{"formula": "NpRh2Ge2", "sg": "I4/mmm", "xc": "r2SCAN", "size of the spin polarisation at Fermi level [%]": 13}
{"formula": "Cr3BC", "sg": "Cmcm", "xc": "r2SCAN", "size of the spin polarisation at Fermi level [%]": 0.0}
{"formula": "Sc4Co7Ge6", "sg": "Im-3m", "xc": "r2SCAN", "size of the spin polarisation at Fermi level [%]": 69}
{"formula": "Mn6ZnGaC2", "sg": "Fm-3m", "xc": "r2SCAN", "size of the spin polarisation at Fermi level [%]": 0.0}
{"formula": "2H-tantalum ditelluride", "xc": "r2SCAN+rVV10", "size of the spin polarisation at Fermi level [%]": 16}
{"formula": "TiMn4ZnGa2", "sg": "I41/amd", "xc": "r2SCAN", "size of the spin polarisation at Fermi level [%]": 21}
{"formula": "RhPdPt2", "sg": "P4/mmm", "xc": "r2SCAN", "size of the spin polarisation at Fermi level [%]": 23, "lead of parallel spins over the best other order [meV per magnetic atom]": 9}
{"formula": "Ruddlesden–Popper La4Co3O10", "sg": "I4/mmm", "xc": "r2SCAN+U", "size of the spin polarisation at Fermi level [%]": 100}
{"formula": "TaVC2", "sg": "R-3m", "xc": "r2SCAN", "size of the spin polarisation at Fermi level [%]": 0.0}
{"formula": "Ni2CoSe4", "sg": "C2/m", "xc": "r2SCAN", "size of the spin polarisation at Fermi level [%]": 44}
{"formula": "FeV2S4", "sg": "C2/m", "xc": "r2SCAN", "size of the spin polarisation at Fermi level [%]": 0.0}
{"formula": "UPtAs", "sg": "P63/mmc", "xc": "r2SCAN", "size of the spin polarisation at Fermi level [%]": 52}
{"formula": "CeZn5", "sg": "P6/mmm", "xc": "r2SCAN", "size of the spin polarisation at Fermi level [%]": 0.0}
{"formula": "pentlandite-type Co9Se8", "xc": "r2SCAN+rVV10", "size of the spin polarisation at Fermi level [%]": 6}
{"formula": "Ca2CoAlO5", "sg": "Ima2", "xc": "r2SCAN+U", "size of the spin polarisation at Fermi level [%]": 97}
{"formula": "KNiCoSe2", "sg": "I-4m2", "xc": "r2SCAN", "size of the spin polarisation at Fermi level [%]": 0.0}
{"formula": "CsCl-type CeAl", "xc": "r2SCAN", "size of the spin polarisation at Fermi level [%]": 11}
{"formula": "Eu2AlSiO6", "sg": "P4/mmm", "xc": "r2SCAN", "size of the spin polarisation at Fermi level [%]": 100}
{"formula": "RbO2", "sg": "I4/mmm", "xc": "r2SCAN", "size of the spin polarisation at Fermi level [%]": 100}